SnGe4Si7 in P1, point defect V_{Si} (q = 0) (site 6 of 7), 24-atom cell, from the pure elements
functional: PET-OMAD-S (machine-learned potential)
formation energy: 1.59 eV

GeBiTe2 in R-3m, point defect Te_{Ge} (q = 0), 28-atom cell, from the pure elements
functional: PET-OMat-S (machine-learned potential)
formation energy: 0.45 eV

face-centered cubic iridium, point defect V_{Ir} (q = 0), 27-atom cell, from the pure elements
functional: GFN1-xTB (tight binding)
formation energy: -0.51 eV
measured: Ir (Fm-3m): vacancy formation energy = 1.97 eV

ordered W0.25Mo0.75N in P-3m1, point defect V_{Mo} (q = 0) (site 2 of 2), 32-atom cell, from the pure elements
functional: PET-OMAD-S (machine-learned potential)
formation energy: 0.20 eV

ilmenite-type LiNbO3 in R-3, neutral Li vacancy, 40-atom cell, from the pure elements
functional: GGA-PBEsol
formation energy: 5.62 eV

antimony sulphoiodide in Pnma, point defect I_{S} (q = 0), 24-atom cell, from the pure elements
functional: PBE+D3(BJ)
formation energy: 1.16 eV

YGaSe3 in P3m1, neutral Y vacancy, 35-atom cell, from the pure elements
functional: LDA
remark: doubtful: it includes the strain energy of another functional's geometry
formation energy: 8.01 eV

TiWAl4 in Amm2, neutral W-on-Ti antisite, 36-atom cell, from the pure elements
functional: r²SCAN
remark: doubtful: it includes the strain energy of another functional's geometry
formation energy: 1.66 eV

Ga4AlAs4Sb in P1, point defect H_{i} (q = 0), 30-atom cell, from the pure elements
functional: GGA-PBEsol
remark: doubtful
formation energy: 1.31 eV

Si6Ge3CSn2 in P1, point defect C_{Ge} (q = 0) (next to 1 C), 36-atom cell, from the pure elements
functional: LDA
remark: doubtful: it includes the strain energy of another functional's geometry
formation energy: 2.73 eV

TaNbCN in P3m1, point defect C_{N} (q = 0), 36-atom cell, from the pure elements
functional: GGA-PBE
remark: doubtful: it includes the strain energy of another functional's geometry
formation energy: 1.21 eV

tungsten monoboride in C2/c, point defect O_{i} (q = 0), 32-atom cell, W-rich
functional: vdW-DF-C09
remark: doubtful: it includes the strain energy of another functional's geometry
formation energy: 2.01 eV

FeSi-type osmium monosilicide in P213, point defect Os_{Si} (q = 0), 32-atom cell, Si-rich
functional: PET-OMat-S (machine-learned potential)
formation energy: 3.84 eV

WMoS3Te in P3m1, point defect Te_{Mo} (q = 0), 24-atom cell, from the pure elements
functional: PET-OMat-S+D3(BJ) (machine-learned potential)
formation energy: 4.45 eV

ordered Hf0.5Zr0.5N in P-3m1, point defect N_{i} (q = 0), 32-atom cell, from the pure elements
functional: GGA-PBEsol
formation energy: 2.92 eV

InGa3Te2S2 in P3m1, point defect V_{Ga} (q = 0) (site 2 of 3), 32-atom cell, from the pure elements
functional: PBE+D3(BJ)
formation energy: 2.20 eV